DFT results

[HSE06] lanthanum lutetium phosphide (LaLuP2) in R-3m, #166: DOS near E_F (about ±0.2 eV) = 0.042 states/eV per atom
[HSE06] tantalum silicide (Ta2Si) in I4/mcm, #140, ε_biax = +2.4% in the (110) plane: DOS near E_F (about ±0.2 eV) = 0.406 states/eV per atom, strain energy per atom = 23.10 meV atom⁻¹, average in-plane stress (tensile positive) = 9.309 GPa
[PBEsol] V-Ir compound V3Ir in Fm-3m, #225: DOS near E_F (about ±0.2 eV) = 0.749 states/eV per atom, Fermi-surface average of v_F = 2.750 10⁵ m/s, isotropically averaged Drude plasma energy = 3.485 eV, bulk resistivity × MFP, directional mean = 13.04 10⁻¹⁶ Ω m²
[LDA] Ti-Rh-Pd compound Ti4RhPd in P4/mmm, #123, ε_biax = -3% in the (001) plane: DOS near E_F (about ±0.2 eV) = 0.686 states/eV per atom
[BLYP] HfVSn in I4/mmm: DOS near E_F (about ±0.2 eV) = 0.727 states/eV per atom
[AM05] C1 Hf1 N1 Ti1 in Pmm2, #25, constrained to the TiNbCN lattice: DOS near E_F (about ±0.2 eV) = 0.647 states/eV per atom, Fermi-surface average of v_F = 2.766 10⁵ m/s
[PBEsol] molybdenum phosphide (MoP2) in C2/m, #12, +3% biaxial strain parallel to (001), zero out-of-plane strain: DOS near E_F (about ±0.2 eV) = 0.287 states/eV per atom, strain energy per atom = 33.62 meV atom⁻¹, average in-plane stress (tensile positive) = 11.56 GPa
[LDA] Ag3CuAl4 in P4/mmm: DOS near E_F (about ±0.2 eV) = 0.365 states/eV per atom
[SCAN] V2CSn MAX phase in P63/mmc: DOS near E_F (about ±0.2 eV) = 0.662 states/eV per atom
[LDA] Zn-Al compound Zn4Al in C2/m, #12: DOS near E_F (about ±0.2 eV) = 0.276 states/eV per atom
[WC] titanium vanadium silicide (TiVSi) in P4/nmm, #129, uniaxial strain ∥ [100]: +1%: DOS near E_F (about ±0.2 eV) = 0.533 states/eV per atom
[r2SCAN] Ag-Al compound AgAl7 in C2/m, #12, constrained to the CuAl7 lattice: DOS near E_F (about ±0.2 eV) = 0.345 states/eV per atom
[OFR2] Ir-Rh-Cd-In compound IrRhCdIn in F-43m, #216: DOS near E_F (about ±0.2 eV) = 0.335 states/eV per atom, Fermi-surface average of v_F = 6.983 10⁵ m/s
[HSE06] Pt2CuAl2 in P3m1, on the lattice of Ni2CuAl2: DOS near E_F (about ±0.2 eV) = 0.332 states/eV per atom
[HSE06] Y4AgIn in P4/mmm: DOS near E_F (about ±0.2 eV) = 1.036 states/eV per atom
[r2SCAN] Ca-Au-Cu compound Ca4AuCu in I422, #97, ε_biax = -1% in the (001) plane: DOS near E_F (about ±0.2 eV) = 0.668 states/eV per atom, strain energy per atom = 1.402 meV atom⁻¹, average in-plane stress (tensile positive) = -0.773 GPa